Computed values

Formula & Space group & System & Method & Remark & Result \\
\hline
Ir & Fm$\bar{3}$m & free-standing 1.11 nm thick (111) film, 5 atomic layers thick, top surface covered by an ordered hydrogen overlayer at 7.8 atoms nm⁻², T = 300 K, current ∥ [1$\bar{2}$1] & PBEsol on rescaled r2SCAN geometries & not checked against measurements & width-normalized ballistic conductance 21.5 G₀/nm; Sharvin conductance per unit cross section G$_{Sh}$/A 1.51 ×10¹⁵ S/m²; ballistic conductance per area normalized to the bulk value 0.744; σ/σ$_{bulk}$ in the constant relaxation time approximation with τ = τ$_{bulk}$ 0.565; ballistic conductance relative to the clean film along the same crystal direction 0.843 \\
Cu & Fm-3m & free-standing 1.07 nm thick (100) film, 6 atomic layers, with 7.8 O atoms/nm² adsorbed in an ordered layer on the top face, 300 K, current along [011] & PBEsol on rescaled r2SCAN geometries & not checked against measurements & Sharvin conductance per unit width with E$_{F}$ shifted by -0.2 eV 11.9 G₀/nm; Sharvin conductance per unit width with E$_{F}$ shifted by -0.1 eV 12.0 G₀/nm; Sharvin conductance per unit width with E$_{F}$ shifted by +0.1 eV 12.8 G₀/nm; Sharvin conductance per unit width with E$_{F}$ shifted by +0.2 eV 11.5 G₀/nm \\
RhAl & Pm$\bar{3}$m & free-standing 0.42 nm thick (110) film, 2 monolayers, 300 K, transport along [001] & RPBE on rescaled r2SCAN geometries & not checked against measurements & width-normalized ballistic conductance 4.56 G₀/nm; Sharvin conductance per unit cross section G$_{Sh}$/A 0.827 ×10¹⁵ S/m²; ballistic conductance per area normalized to the bulk value 1.73; σ/σ$_{bulk}$ in the constant relaxation time approximation with τ = τ$_{bulk}$ 1.13 \\
NiAl & Pm$\bar{3}$m & free-standing 1.21 nm thick (110) film, 6 atomic layers thick, top surface covered by an ordered hydrogen overlayer at 8.6 atoms nm⁻², T = 300 K, current ∥ [1$\bar{1}$0] & RPBE on rescaled r2SCAN geometries & not checked against measurements & Sharvin conductance per unit width with E$_{F}$ shifted by -0.2 eV 9.95 G₀/nm; Sharvin conductance per unit width with E$_{F}$ shifted by -0.1 eV 10.6 G₀/nm; Sharvin conductance per unit width with E$_{F}$ shifted by +0.1 eV 11.0 G₀/nm; Sharvin conductance per unit width with E$_{F}$ shifted by +0.2 eV 11.2 G₀/nm \\
IrSi & Pnma & free-standing 1.11 nm thick (100) film, 12 atomic layers, both faces Si-terminated and cut 1.00 Å above the next Ir layer, 300 K, current along [010] & PBEsol + non-self-consistent spin-orbit coupling on rescaled r2SCAN geometries & not checked against measurements & Sharvin conductance per unit width with E$_{F}$ shifted by -0.2 eV 7.05 G₀/nm; Sharvin conductance per unit width with E$_{F}$ shifted by -0.1 eV 7.98 G₀/nm; Sharvin conductance per unit width with E$_{F}$ shifted by +0.1 eV 8.20 G₀/nm; Sharvin conductance per unit width with E$_{F}$ shifted by +0.2 eV 7.59 G₀/nm \\
Rh & Fm$\bar{3}$m & free-standing 1.21 nm thick (110) film, 9 atomic layers thick, top surface covered by an ordered oxygen overlayer at 9.8 atoms nm⁻², T = 300 K, current ∥ [1$\bar{1}$0] & RPBE on rescaled r2SCAN geometries & not checked against measurements; functionals differ widely on its moments & width-normalized ballistic conductance 23.8 G₀/nm; Sharvin conductance per unit cross section G$_{Sh}$/A 1.51 ×10¹⁵ S/m²; ballistic conductance per area normalized to the bulk value 0.667; σ/σ$_{bulk}$ in the constant relaxation time approximation with τ = τ$_{bulk}$ 0.436; ballistic conductance relative to the clean film along the same crystal direction 0.899 \\
Pt & Fm-3m & free-standing 1.76 nm thick (100) film, 9 atomic layers, 300 K, current along [011] & RPBE on rescaled PBEsol geometries & not checked against measurements & width-normalized ballistic conductance 36.4 G₀/nm; Sharvin conductance per unit cross section G$_{Sh}$/A 1.57 ×10¹⁵ S/m²; ballistic conductance per area normalized to the bulk value 0.781; σ/σ$_{bulk}$ in the constant relaxation time approximation with τ = τ$_{bulk}$ 0.579 \\
Ru & P6$_{3}$/mmc & free-standing 1.71 nm thick (0001) film, 8 atomic layers thick, top surface covered by an ordered fluorine overlayer at 7.9 atoms nm⁻², T = 300 K, current ∥ [1$\bar{1}$00] & PBEsol on rescaled r2SCAN geometries & not checked against measurements & Sharvin conductance per unit width with E$_{F}$ shifted by -0.2 eV 30.4 G₀/nm; Sharvin conductance per unit width with E$_{F}$ shifted by -0.1 eV 30.6 G₀/nm; Sharvin conductance per unit width with E$_{F}$ shifted by +0.1 eV 30.4 G₀/nm; Sharvin conductance per unit width with E$_{F}$ shifted by +0.2 eV 31.7 G₀/nm \\